Simulation summary

SnCdGeAsP (P1, triclinic); r²SCAN+rVV10; Wulff shape elongation: 1.04; flatness of the Wulff construction: 1.106; percentage of total facet area from the dominant form in the equilibrium morphology: 19 %; area-weighted mean surface energy from the Wulff construction: 0.72 J/m²; E_f of a 5 nm nanoparticle: 0.081 eV/atom; Wadell sphericity of the Wulff polyhedron: 0.93